DFT results

According to rev-vdW-DF2, ordered In0.4Ga0.4Al0.2Sb in #160 has a calculated E_gap of 0.00 eV.

According to DFT (PBE), hexagonal close-packed cesium has an average DOS within approximately ±0.2 eV of the Fermi level of 1.269 states/eV per atom and an average Fermi velocity of 5.260 10⁵ m/s.

According to DFT (PBEsol), CoGe2 (cobalt digermanide) in #64 (biaxially strained by -0.5% in the (001) plane) has a unit-cell parameter a of 10.71 Å, a lattice parameter b of 5.559 Å, a c lattice constant of 5.609 Å, a density of 8.118 g/cm^3, an average nearest-neighbor distance of 2.435 Å and a shortest Co–X distance (X in the first shell) of 2.431 Å. In experiments on unstrained CoGe2 (face-centered orthorhombic), the density is 7.5 g/cm³.

At the MACE-MPA-0 (machine-learned potential) level, VTaO4 in #65 (same cell size and shape as CrTaO4) shows a B0 of 209 GPa.

At the PET-OMat-S (machine-learned potential) level, ordered Sc0.5Al0.5N in #123 (biaxially strained by +2% in the (110) plane) shows a strain energy of 9.987 meV atom⁻¹ and an average in-plane stress (tensile positive) of 7.545 GPa.

According to DFT-LDA, Ta3CN2 in #44 has an average DOS within approximately ±0.4 eV of the Fermi level of 0.233 states/eV per atom.

According to DFT (PBEsol), ScAl5N6 in #156 has a directionally averaged hole effective mass (harmonic mean) of 1.382 m₀.

According to DFT (PBE), HfSn2 in #180 (biaxially strained by -1.2% in the (0001) plane) has a calculated E_gap of 0.00 eV.

At the PBE0@PBE level, CdZn2O3 in #8 (shear strain of +0.75% between the [100] and [010] directions) shows a calculated direct band gap of 2.523 eV.

According to DFT (PBEsol), a sheet of In2SeS has a frequency of the lowest Γ-point optical mode (negative values denote imaginary frequencies) of 38.84 1/cm.

According to optB88-vdW, HfCoGe2Si2 in #160 has an average DOS within approximately ±0.2 eV of the Fermi level of 0.293 states/eV per atom.

According to SCAN, ordered In0.5GaAl0.5O3 in #146 (+1% axial strain in the [1-100] direction) has an average electron effective mass of 0.26 m₀.

At the PBE+U level, AgCdCoF6 in #163 shows a net magnetization of 0.44 μB per atom.

At the DFT (PBEsol) level, NiCu8Sb3 in #119 shows an average DOS within approximately ±0.4 eV of the Fermi level of 0.373 states/eV per atom.

At the revPBE level, Pb2GaVO6 in #123 (at 4 GPa) shows a calculated E_gap of 0.00 eV.

At the DFT (PBEsol) level, Sn3S2Se in P-3m1 (+1.8% shear strain between [0001] and [1-100]) shows a strain energy of 1.327 meV atom⁻¹ and a shear stress of 0.966 GPa.